{"compound": "LiBiO3", "space_group": "R-3c", "method": "SCAN", "electron band mass [m0]": 0.56}
{"compound": "CaRb2H2Cl2", "space_group": "P4/mmm", "method": "PBE+D3(BJ)", "electron band mass [m0]": 0.88}
{"compound": "strontium monoselenide", "space_group": "Fm-3m", "system": "sheared by +1.2% between the [001] and [110] axes", "method": "PBEsol", "remark": "doubtful", "electron band mass [m0]": 0.36}
{"compound": "GaAlPSb", "space_group": "Pmm2", "method": "PBEsol", "remark": "doubtful: the gap is so narrow that the bands may be inverted", "electron band mass [m0]": 0.15}
{"compound": "TiZrPtS6", "system": "sheet", "method": "PBE", "electron band mass [m0]": 1.37}
{"compound": "Rb2KCs3Cl3Br3", "space_group": "Cmm2", "system": "(010) in-plane biaxial strain of +2.4%", "method": "PBE", "electron band mass [m0]": 0.36}
{"compound": "Bi2BrICl4", "system": "sheet, both in-plane lattice constants changed by +0.5%", "method": "RPBE", "electron band mass [m0]": 0.75}
{"compound": "Sn2AlInO6", "space_group": "R3", "method": "LDA", "electron band mass [m0]": 1.46}
{"compound": "Zr2BiNaO6", "space_group": "P4mm", "method": "r2SCAN", "electron band mass [m0]": 1.00}
{"compound": "HgSr2B2O6", "space_group": "R-3m", "system": "-3% (0001) biaxial strain, out-of-plane dimension fixed", "method": "PBEsol", "electron band mass [m0]": 0.39}
{"compound": "MoW2O9", "space_group": "Cmmm", "system": "+1.6% strain along [001], no Poisson relaxation", "method": "PBE", "remark": "doubtful: the gap is so narrow that the bands may be inverted", "electron band mass [m0]": 0.23}
{"compound": "SnSi4C5", "space_group": "Imm2", "system": "(001) in-plane biaxial strain of -1%", "method": "LDA", "electron band mass [m0]": 0.30}
{"compound": "SrMgF4", "space_group": "P4/nmm", "method": "vdW-DF-cx", "electron band mass [m0]": 0.53}
{"compound": "SnGe2N4", "space_group": "R3m", "system": "sheared by +3.6% between the [1-100] and [11-20] axes", "method": "GLLB-SC", "electron band mass [m0]": 0.16}
{"compound": "Al2GaInO6", "space_group": "R3", "method": "PW91", "electron band mass [m0]": 0.31}
{"compound": "LuYF6", "space_group": "P2/m", "method": "LAK", "electron band mass [m0]": 0.54}